a-Si₃N₄ slab terminated by NH₂ (4.3 nm⁻²) and NH (4.3 nm⁻²), Hf(NO3)4 adsorbed on a full inhibitor layer of acetylacetone (enol) (bound by Hacac + NH2* → C5H7O2* + NH3; 3.4 per nm²), less one molecule per cell,, 1.16 nm² surface unit cell; rev-vdW-DF2//r2SCAN+rVV10 (remark: not checked against measurements; one patch of a glass that a learned potential made; the slab has a lower form); non-dissociative adsorption energy (negative if bound) -1.51 eV
silicon-I, substitutional S; HSE06; zero-phonon line for electron capture in charge state +2 0.68 eV
4H-silicon carbide, B at the C position, 4H polytype, charge +1, spin 1, on the quasi-cubic site of C, about Cs symmetry, nucleus: Si with 3 C at 1.86 to 1.89 Å and 1 B at 2.01 Å, 2.01 Å from the atom with the most spin, mean of 2 alike; DD-PBE0 on HSE06 geometries (remark: the ground state is unsure; the isotropic part lacks core polarization); isotropic hyperfine constant a(²⁹Si) 3.84 MHz; ²⁹Si anisotropic hyperfine parameter b (with A∥ = a + 2b) -8.65 MHz
gaseous WSF3, name: trifluorosulfidotungsten; ωB97M-V//ωB97X-D3(BJ); ΔE for cation relaxation from the neutral equilibrium structure -0.91 eV
gas-phase reaction Zn(C2H5)Br → ZnHBr + C2H4; optB88-vdW//PBE0-D3(BJ) (remark: the same calculation in ωB97M-V missed its lab check on main-group barriers); transition-state enthalpy relative to reactants at 298 K, one step 206.9 kJ/mol
cubic ruthenium monosilicide (Pm-3m, #221), Si randomly substituted for Ru, defect-to-lattice-site ratio 2.8:100, corresponding to 6% of the ruthenium positions; r2SCAN on PBEsol geometries; approximate percentage of the projected density of states at E_F on Si atoms 25 %; approximate percentage of the projected density of states at E_F on Ru atoms 75 %
O_i in an Pt(111)/a-HfO₂/Pt(111) stack, 9.3 Å from the electrode's outer plane at interface 2, in the amorphous HfO₂, 9.9×10¹³ per cm²; r²SCAN (remark: one site in one model; the defect moves or rebonds away from this site; includes another atom's leaving its site; includes a wider rearrangement of the stack; only one void was searched; not checked against measurements); formation energy at the metal gate Fermi level, chemical potential from O₂ molecules -0.80 eV
gas-phase ion-pair formation e⁻ + BCl(OtBu) → BCl⁻ + OtBu⁺ (rearranged) + e⁻; ωB97M-V//ωB97X-D3(BJ) (remark: not checked against measurements); thermochemical threshold at 0 K 10.07 eV